Simulation summary

Formula  System  Theory  Remark  Result
TiO2:Y (rutile, 2 Y_Ti + 1 V_O in 8 f.u.)  (110) layer lattice-matched by strain to IrO2, lowest in energy of the arrangements tried, Cm space group, parent rutile cell axes with a ≤ b  r2SCAN+rVV10  not checked against measurements; the rutile cell is partly reconstructed; functionals disagree on how polar it is; for one orientation of the dopants; undoped rutile TiO2 comes out much too soft; includes local shifts around the defects  mean polar displacement of Ti along a 0.091 Å; mean polar displacement of Ti along b 0.034 Å; mean polar displacement of Ti along c 0.000 Å
TiO2:Al (rutile, 2 Al_Ti + 1 V_O in 16 f.u.)  (110) layer lattice-matched by strain to IrO2, lowest in energy of the arrangements tried, Cm space group, parent rutile cell axes with a ≤ b  r2SCAN+rVV10  not checked against measurements; the rutile cell can't hold a distortion that may lower it; for one orientation of the dopants; undoped rutile TiO2 comes out much too soft; includes local shifts around the defects  mean polar displacement of Ti along a 0.045 Å; mean polar displacement of Ti along b 0.045 Å; mean polar displacement of Ti along c 0.144 Å
rutile-type TiO2 with 6 Hf substituted for Ti per 8 formula units  SQS, no configurational averaging, zero stress, space group: Cm, axes: ideal rutile cell, a ≤ b  PBEsol  not checked against measurements; undoped rutile TiO2 comes out much too soft; includes local shifts around the defects  mean polar displacement of Ti along a 0.104 Å; mean polar displacement of Ti along b 0.104 Å; mean polar displacement of Ti along c 0.007 Å
perovskite SrTiO3  (001) film at +3% biaxial strain, space group Ima2, pseudocubic axes a ≤ b  PBEsol  not checked against measurements; omits the quantum motion that keeps real SrTiO3 non-polar  mean polar displacement of Ti along a 0.150 Å; mean polar displacement of Ti along b 0.150 Å; mean polar displacement of Ti along c 0.000 Å
perovskite CaTiO3 with 6 La for Ca and 6 Al for Ti in 8 formula units  one quasi-random cell, stress-free, space group Amm2, pseudocubic axes a ≤ b ≤ c  PBEsol  not checked against measurements; includes local shifts around the defects  mean polar displacement of Ti along a 0.000 Å; mean polar displacement of Ti along b 0.056 Å; mean polar displacement of Ti along c 0.056 Å; ionic polarization from formal charges 0.4 μC/cm²
perovskite SrTiO3 with 4 Ca for Sr in 8 formula units  one quasi-random cell, (001) film at +1% biaxial strain, space group Pm, pseudocubic axes a ≤ b  PBEsol  not checked against measurements; the perovskite cell's tilts and polarity may come from its cation order; for one orientation of the dopants; omits the quantum motion that keeps real SrTiO3 non-polar; includes local shifts around the defects  mean polar displacement of Ti along a 0.157 Å; mean polar displacement of Ti along b 0.084 Å; mean polar displacement of Ti along c 0.000 Å
perovskite SrTiO3:La,Ga (2 La_Sr + 2 Ga_Ti per 8 f.u.)  one quasi-random cell, stress-free, space group Amm2, pseudocubic axes a ≤ b ≤ c  LDA  not checked against measurements; functionals disagree on whether it's polar; omits the quantum motion that keeps real SrTiO3 non-polar; includes local shifts around the defects  mean polar displacement of Ti along a 0.000 Å; mean polar displacement of Ti along b 0.005 Å; mean polar displacement of Ti along c 0.005 Å
rutile TiO2 with 2 Sc for Ti and 2 interstitial H in 8 formula units  lowest arrangement found, stress-free, space group P1, the ideal rutile cell's axes a ≤ b  r2SCAN+rVV10  not checked against measurements; undoped rutile TiO2 comes out much too soft; includes local shifts around the defects  mean polar displacement of Ti along a 0.072 Å; mean polar displacement of Ti along b 0.024 Å; mean polar displacement of Ti along c 0.018 Å; ionic polarization from formal charges 9.5 μC/cm²
Ruddlesden-Popper Sr3Ti2O7 supercell (2 f.u.) in which Ba replaces 4 of the Sr atoms  lowest arrangement found, stress-free, space group Fmm2, the ideal Ruddlesden-Popper cell's axes a ≤ b  PBEsol  not checked against measurements; functionals disagree on whether it's polar; includes local shifts around the defects  mean polar displacement of Ti along a 0.057 Å; mean polar displacement of Ti along b 0.057 Å; mean polar displacement of Ti along c 0.000 Å
rutile TiO2 with 2 Al for Ti and 1 O vacancy in 12 formula units  one quasi-random cell, stress-free, space group P1, the ideal rutile cell's axes a ≤ b  LDA  not checked against measurements; undoped rutile TiO2 comes out much too soft; includes local shifts around the defects  mean polar displacement of Ti along a 0.019 Å; mean polar displacement of Ti along b 0.019 Å; mean polar displacement of Ti along c 0.031 Å
perovskite superlattice with SrTiO3 and BaTiO3 layered parallel to the (001) plane  1 and 1 cation planes in turn, stress-free, space group Cm, pseudocubic axes a ≤ b  LDA  not checked against measurements; omits the quantum motion that keeps real SrTiO3 non-polar  mean polar displacement of Ti along a 0.054 Å; mean polar displacement of Ti along b 0.054 Å; mean polar displacement of Ti along c 0.042 Å
perovskite CaTiO3 with 1 Mg for Ti and 2 Ta for Ti in 8 formula units  lowest arrangement found, stress-free, space group P1, pseudocubic axes a ≤ b ≤ c  r2SCAN+rVV10  not checked against measurements; includes local shifts around the defects  mean polar displacement of Ti along a 0.018 Å; mean polar displacement of Ti along b 0.010 Å; mean polar displacement of Ti along c 0.045 Å
Ca-alloyed SrTiO3 perovskite with 2 Ca on the Sr sublattice per 8 formula units  1 SQS, SG Pmm2, stress = 0, pseudocubic a ≤ b ≤ c  r2SCAN+rVV10  not checked against measurements; the perovskite cell's tilts and polarity may come from its cation order; omits the quantum motion that keeps real SrTiO3 non-polar; includes local shifts around the defects  mean polar displacement of Ti along a 0.000 Å; mean polar displacement of Ti along b 0.000 Å; mean polar displacement of Ti along c 0.091 Å
perovskite SrTiO3:La,Al (1 La_Sr + 1 Al_Ti per 4 f.u.)  (001) thin film with +2% in-plane biaxial strain, most stable arrangement tested, P1 phase, a ≤ b in pseudocubic notation  PBEsol  not checked against measurements; functionals disagree on how polar it is; for one orientation of the dopants; omits the quantum motion that keeps real SrTiO3 non-polar; includes local shifts around the defects  mean polar displacement of Ti along a 0.047 Å; mean polar displacement of Ti along b 0.065 Å; mean polar displacement of Ti along c 0.006 Å
TiO2:Al (rutile, 2 Al_Ti + 1 V_O in 16 f.u.)  lowest arrangement found, (100) film at -2% biaxial strain, space group Cm, the ideal rutile cell's axes  LDA  not checked against measurements; the rutile cell can't hold a distortion that may lower it; undoped rutile TiO2 comes out much too soft; includes local shifts around the defects  mean polar displacement of Ti along a 0.037 Å; mean polar displacement of Ti along b 0.032 Å; mean polar displacement of Ti along c 0.000 Å; ionic polarization from formal charges 7.9 μC/cm²
(Be + W)-doped rutile TiO2 (8-f.u. cell, Ti sites substituted with 1 Be and 1 W)  stress-free P1 cell, most stable atomic arrangement found, axes from the ideal rutile unit cell (a ≤ b)  r2SCAN+rVV10  not checked against measurements; the rutile cell is partly reconstructed; undoped rutile TiO2 comes out much too soft; includes local shifts around the defects  mean polar displacement of Ti along a 0.054 Å; mean polar displacement of Ti along b 0.010 Å; mean polar displacement of Ti along c 0.082 Å